compound; space group; system; functional; remark; result
In₄GaAsSb₄; R3m; neutral As-on-In antisite (site 1 of 4), periodic cell with 30 atoms; DFT-PBEsol; -; density of states within about 0.4 eV of the Fermi energy 0.126 states/eV per atom
CoSn₂; I4/mcm; Au on the Co site, 1 of 8 replaced; DFT (LDA); doubtful: it includes the strain energy of another functional's geometry; substitution energy 0.55 eV
CaCuF6; R-3; neutral Cu vacancy, 32-atom cell; DFT-r2SCAN; -; "mean outward relaxation of the nearest neighbours around the defect 0.017 Å; largest atomic shift in the host crystal 0.507 Å"
Ti2VMo2; R-3m; (0001) surface, 4.5 Å film; HSEsol; doubtful: it includes the strain energy of another functional's geometry; surface energy 2.42 J m-2
NaAg2Cl3; I4/mmm; Br substituting for Cl (next to 5 Ag and 1 Na), 1 in 15; DFT-HSE06; -; "computed width of the largest electronic gap close to E_F 2.766 eV; computed energy gap between occupied and unoccupied states 2.766 eV"
Mg₆BiSbN; F-43m; -; DFT-r2SCAN; -; formation energy from the elements -0.42 eV/atom
CaB2N4H16; C2/m; Si substituting for B, 1 in 6; r2SCAN+D3(BJ); -; "unit-cell edge length a 10.12 Å; b-axis length 8.543 Å; c 4.574 Å; average bond length at the dopant site (4 nearest neighbors) 1.530 Å; atomic volume change ΔΩ/Ω_0 4.103 %"
Pd₆TeS; Amm2; -; DFT-r2SCAN; doubtful: it relaxed to a cell whose proportions differ from the given one's by over 8%; cell volume per atom 17.2 Å³/atom
Mg6CrS8; Fm-3m; neutral S vacancy (6-fold site), 30-atom cell, from the pure elements; PET-OMat-S (machine-learned potential); -; defect formation enthalpy ΔH_f 1.17 eV
Fr2AsOF5; I4mm; -; DFT-PBEsol; -; "computed width of the largest electronic gap close to E_F 3.219 eV; computed energy gap between occupied and unoccupied states 3.219 eV"
RbAuTe; P6₃/mmc; Sb on the Te site, 1 of 8 replaced; DFT-PBEsol; -; substitution energy 0.81 eV
HoNi4Au; F-43m; Fe substituting for Ni, 25% Fe; PBEsol+DMFT; -; "maximum dynamically screened moment of a d shell in the paramagnetic state 2.431 μ_B; instantaneous d-shell moment (maximum over sites) 2.659 μ_B"
W₂Mo₃AlN₆; P3m1; neutral W-on-Al antisite, vs. pure elements, 48 atoms/cell; DFT-HSE06; doubtful: it includes the strain energy of another functional's geometry; defect formation enthalpy ΔH_f 2.36 eV
CoPt₃; R-3m; (11-20) slab, film 8.2 angstroms in thickness; r2SCAN+rVV10; -; "density of states within about 0.2 eV of the Fermi energy 0.961 states/eV per atom; spin polarization P close to the Fermi level -42.32 %; largest atomic spin magnetic moment 2.295 μ_B"
ScZrRuFe; F-43m; Hf on the Zr site, 1 of 8 replaced; r2SCAN+SOC; doubtful; density of states within about 0.4 eV of the Fermi energy 0.810 states/eV per atom
Ba₃Ru₂BiO₉; P-3m1; N on the O site (next to 1 Ru), 1 of 18 replaced; WC; doubtful: it includes the strain energy of another functional's geometry; substitution energy 3.34 eV
WMoS₂Te₂; -; freestanding sheet; DFT (LDA); doubtful; VBM depth below vacuum 4.58 eV
Cd₂Zn₂SeTe₃; P3m1; Bi on the Te site (site 2 of 3), 1 of 12 replaced; r2SCAN+D3(BJ)-ATM; doubtful: the moment doesn't fit the electron count, so bands are partly filled on this k-mesh; "net spin magnetization integrated over the cell 0.778 μ_B; largest atomic spin magnetic moment 0.193 μ_B"
zircon-type YCrO₄; -; (110) slab, film 10.0 angstroms in thickness; DFT-r2SCAN; -; "nearest-neighbor distance averaged over all atoms 1.795 Å; vertical distance between the film's topmost and bottommost nuclei 9.556 Å; minimum nearest-neighbour distance 1.670 Å"
Co3Zn; P-6m2; -; PBEsol+SOC; -; "density of states within about 0.4 eV of the Fermi energy 0.977 states/eV per atom; largest atomic spin magnetic moment 1.576 μ_B; largest single-atom μ_orb (magnitude) 0.079 μ_B"
Hf₂Ni₂Sn; P4₂/mnm; (100) slab, film 7.0 angstroms in thickness; SevenNet-l3i5 (machine-learned potential); -; surface energy 1.34 J m-2
Y6NiSiGe; P-6; -; DFT-r2SCAN; -; "density of states within about 0.4 eV of the Fermi energy 1.171 states/eV per atom; G_H 25.42 GPa; Young's modulus (Voigt–Reuss–Hill average) 67.35 GPa; energy of mixing ΔE_mix (reference states: Y₆NiSi₂ and Y₆NiGe₂, both in space group P-62m) -0.602 meV atom⁻¹; ν_VRH 0.325; longitudinal sound speed in the polycrystalline material 4.374 km/s"
Zr₂Cu₂GeSiSb₂; P-4m2; neutral Cu-on-Si antisite, periodic cell with 32 atoms; DFT-PBEsol; -; density of states within about 0.4 eV of the Fermi energy 0.271 states/eV per atom
La₆YS₈; I4/mmm; neutral vacant S site (5-fold site), vs. pure elements, 30 atoms/cell; r2SCAN+D3(BJ)-ATM; -; defect formation enthalpy ΔH_f 5.44 eV